Calculated properties

C12H12HoNaO12 [No. 20], (021) facet, outermost layer HO (out of CHO2), subsurface O, a half layer of O, CO (out of CHO2) and C2H2, from the bulk band edges by r2SCAN+rVV10 (remark: 4f levels left out) -> electron affinity (EA) 4.1 eV
Ba2GeP2 [P21/c], (11-1) surface, ending in P over Ba, from the bulk band edges by r2SCAN+rVV10 -> electron affinity (EA) 2.3 eV
In1 O5 Sr1 Ta1 [No. 15], (110) facet, outermost layer O, subsurface SrIn, O and O, from the bulk band edges by r2SCAN -> electron affinity (EA) 2.7 eV
Mg1 N5 O2 P3 Sr1 [No. 14], (10-1) facet, outermost layer P, subsurface 2 N, O, SrMgN, P2O, 2 N, 2 N, P2O, SrMgN, O, 2 N, P, P, 2 N, O, SrMgN and P2O, from the bulk band edges by HSE06 -> electron affinity (EA) 0.8 eV